Computed values

formula, space group, case, theory, remark, result
monoclinic Hf2ZrTaS8, No. 12, "nanosheet, 1 ML", rVV10, -, density of states within about 0.2 eV of the Fermi energy 0.411 states/eV per atom
In6PAs5, Cm, -, DFT-PBEsol, -, ΔE_f -0.19 eV/atom
monoclinic Ni4ZnAl (1 0 0) surface, No. 12, film 15.3 angstroms in thickness, DFT-PBEsol, -, surface energy γ 2.50 J/m²
rhombohedral PdBi2MnO6, No. 146, "Fe_Mn defect, 1-in-4 replacement", r²SCAN+rVV10, not the ground state, maximum atom-resolved spin moment 3.856 μB
cubic ScIrCoIn, No. 216, "Y_Sc defect, 1-in-8 replacement", DFT-PBEsol, -, a-axis lattice constant 6.301 Å; mean dopant–neighbour distance over the 8 closest atoms 2.784 Å; relative change in volume per atom 1.288 %
tetragonal Ga2GeSe, No. 122, -, DFT-r2SCAN, -, G_H 35.82 GPa; VRH Young's modulus 89.61 GPa; elastic tensor component C11 91.30 GPa; elastic tensor component C12 45.82 GPa; elastic tensor component C13 41.99 GPa; elastic tensor component C33 97.42 GPa
tetragonal CsNa3La2Ru2O12, No. 115, -, SevenNet-l3i5 (machine-learned potential), doubtful: the cell and its end members may not have kept one structure, mixing energy relative to Cs2LaRuO6 and Na2LaRuO6 in the Fm-3m structure -1.315 meV/atom
tetragonal Sc2In3 (1 0 0) surface, No. 83, film 3.5 angstroms in thickness, DFT-HSE06, doubtful, density of states within about 0.2 eV of the Fermi energy 0.758 states/eV per atom
Hf3ZrN2, C2/m, "neutral Zr vacancy, 36-atom cell", rev-vdW-DF2, -, density of states within about 0.4 eV of the Fermi energy 0.673 states/eV per atom
alpha-GeSe, No. 62, "O_Se defect, 1-in-16 replacement", r²SCAN+rVV10, -, a-axis lattice constant 10.97 Å; b 3.747 Å; c 4.565 Å; mean dopant–neighbour distance over the 3 closest atoms 1.995 Å; relative change in volume per atom -1.411 %
monoclinic Ca3Pd4Sn2, No. 12, -, vdW-DF2, doubtful: it includes the strain energy of another functional's geometry, ΔE_f -0.70 eV/atom
D022 TiAl3, -, -, DFT-PBEsol, -, density of states within about 0.4 eV of the Fermi energy 0.457 states/eV per atom
tetragonal VRu4Ge3 (1 0 0) surface, No. 139, film 10.6 angstroms in thickness, r²SCAN+D3(BJ)-ATM, -, maximum atom-resolved spin moment 0.000 μB
rhombohedral ScAlCl₆, "R3, No. 146", "neutral Cl-on-Al antisite, 32-atom supercell", r²SCAN+D3(BJ), -, net magnetic moment of the simulation cell (spin only) 1.998 μB; maximum atom-resolved spin moment 0.549 μB
monoclinic Pd5Zn, No. 12, -, HISS, -, theoretical energy band gap 0.00 eV
monoclinic PdAu2Sn4 (0 1 0) surface, No. 12, film 8.3 angstroms in thickness, DFT-r2SCAN, -, mean NN distance 2.693 Å; extent of the slab's atomic coordinates along the surface normal 6.276 Å; shortest interatomic distance d_min 2.674 Å
trigonal ordered ZnSe0.5Te0.5, No. 156, "Sb_Te defect (site 3 of 4), 1-in-12 replacement", DFT-PBEsol, "doubtful: the moment doesn't fit the electron count, so bands are partly filled on this k-mesh", net magnetic moment of the simulation cell (spin only) 0.502 μB; maximum atom-resolved spin moment 0.064 μB
cubic Pd6Cu2B, No. 225, "Ag_Pd defect, 1-in-24 replacement", DFT-r2SCAN, -, a-axis lattice constant 7.929 Å; mean distance between the dopant and the closest atom 2.195 Å; relative change in volume per atom 0.452 %
tetragonal Ni3PtSi4Ge4, No. 139, -, DFT-PBEsol, -, mean atomic volume 14.9 Å³ per atom
rhombohedral Rh3Sn4 (10-11) surface, No. 166, film 3.5 angstroms in thickness, DFT-r2SCAN, -, density of states within about 0.2 eV of the Fermi energy 0.739 states/eV per atom
Ru2RhPt, P4mm, "(110) surface, 3.8 Å film", WC, -, theoretical energy band gap 0.00 eV
orthorhombic Ba3Cu2O5 (0 1 0) surface, No. 71, film 8.1 angstroms in thickness, DFT-r2SCAN, -, mean NN distance 2.104 Å; extent of the slab's atomic coordinates along the surface normal 6.904 Å; shortest interatomic distance d_min 1.822 Å
monoclinic Sc2Hf2N3 (0 0 1) surface, No. 12, film 10.8 angstroms in thickness, HISS, doubtful: it includes the strain energy of another functional's geometry, surface energy γ 1.77 J/m²
tetragonal V2Au3 (1 1 0) surface, No. 129, film 9.3 angstroms in thickness, DFT-PBEsol, not the ground state, surface energy γ 1.49 J/m²
NaAuO2, Cmcm, -, DFT-HSE06, -, mean atomic volume 15.2 Å³ per atom
tetragonal Ti2Pt2InBi (1 1 0) surface, No. 122, film 8.8 angstroms in thickness, rMS-RPBEl, -, electron work function 3.91 eV
rhombohedral Zr3O, No. 167, "W_Zr defect, 4.17% W substitution", DFT-PBEsol, -, density of states within about 0.4 eV of the Fermi energy 0.652 states/eV per atom
CoAgCu4, P4mm, "(110) surface, 7.3 Å film", EAM (force field), -, surface energy γ 1.42 J/m²
trigonal KFeMo2O8, No. 164, "neutral K_i defect, 36-atom simulation cell", DFT-HSE06, -, theoretical largest energy gap near the Fermi level 3.272 eV; theoretical energy gap between occupied and unoccupied states 0.000 eV; net magnetic moment of the simulation cell (spin only) 14 μB; maximum atom-resolved spin moment 4.037 μB
Au3In, Pmmn, "(001) surface, 20.5 Å film", OFR2, -, electron work function 4.57 eV
orthorhombic ZrTaN3 (1 0 0) surface, No. 62, film 11.4 angstroms in thickness, EV93, -, electron affinity 4.41 eV
tetragonal SrFe2Se4, No. 87, -, SevenNet-0 (machine-learned potential), -, mean atomic volume 23.7 Å³ per atom